Computed values

Task: estimate the PBEsol result for Hg2Al [P21/m].
Answer: mean distance from the Hg site to its 12 nearest neighbours 3.194 Å

Task: estimate the r2SCAN result for Hf2 Hg3 In6 La1 [C2/m, no. 12].
Answer: mean distance from the Hg site to its 12 nearest neighbours 3.199 Å

Task: estimate the r2SCAN result for Hg5 Ir2 [C2/m, no. 12].
Answer: mean distance from the Hg site to its 12 nearest neighbours 3.307 Å